Simulation summary

DFT-r2SCAN predicts that WPdPt2 (P4/mmm) has a mean Bader charge (W) of 1.07 e, a mean Bader charge (Pd) of 0.00 e and a mean Bader charge (Pt) of -0.54 e.

DFT-r2SCAN gives Sc3RuZn2 (Cmmm) a mean Bader charge (Sc) of 1.48 e, a mean Bader charge (Ru) of -2.01 e and a mean Bader charge (Zn) of -1.21 e.